First-principles data

crystal, system, theory, remark, "Al 2p3/2 core ionization energy (relative to the vacuum level of the surface with no adsorbate, calibrated using one experimental peak) [eV]"
fluorinated alpha-Al2O3(0001) with 15.3 × 10¹⁴ bridging F atoms/cm², "surface Al atom (bonded to 2 F and 3 O, and to O of the adsorbate; 0.8 Å below the adsorbate-free surface's top heavy atom; one of 2 alike) beside reacted atomic O (turned into FO (with F from the slab, on Al)), adsorbate coverage of 0.73 per nm²", PBEsol ΔSCF on r²SCAN+rVV10 geometries, "its lab check passed, but had no case like this; its calibration, in a metal, may not carry over; other products may be lower", 81.19